{"formula": "VRh", "sg": "Cmmm", "case": "uniaxial strain ε = +1.6% along [001]", "xc": "SevenNet-l3i5 (machine-learned potential)", "total energy per atom referenced to zero strain [meV/atom]": 1.543, "uniaxial stress (tension positive) [GPa]": 2.168}
{"formula": "K2H2S", "sg": "I4/mmm", "xc": "PET-OMAD-S (machine-learned potential)", "remark": "without LO-TO splitting", "highest phonon wavenumber at q = 0 (without LO–TO splitting) [1/cm]": 3982}
{"formula": "ordered Sr0.5Ca0.5I2", "sg": "Cmmm", "xc": "r²SCAN+SOC", "formation energy per atom [eV atom⁻¹]": -2.02}
{"formula": "Cs4Br2IClF4", "sg": "Amm2", "xc": "DD-PBE0", "theoretical bandgap [eV]": 5.75}
{"formula": "RuIr5", "sg": "Cmmm", "xc": "DFT-HSE06", "remark": "without LO-TO splitting", "highest phonon wavenumber at q = 0 (without LO–TO splitting) [1/cm]": 231}
{"formula": "Al2NP", "sg": "Pmc2_1", "case": "under biaxial strain of -3% in the (010) plane, other dimensions fixed", "xc": "DFT-r2SCAN", "theoretical bandgap [eV]": 0.90}
{"formula": "ordered Si0.75Ge0.25Cl2", "sg": "Pm", "xc": "HSE06+D3", "average bond length from Si to its 2 closest atoms [Å]": 2.039, "average bond length from Ge to its 2 closest atoms [Å]": 2.145}
{"formula": "Sr3La2O6", "sg": "I4/mmm", "xc": "rVV10", "remark": "doubtful: it includes the strain energy of another functional's geometry", "formation energy per atom [eV atom⁻¹]": -2.98}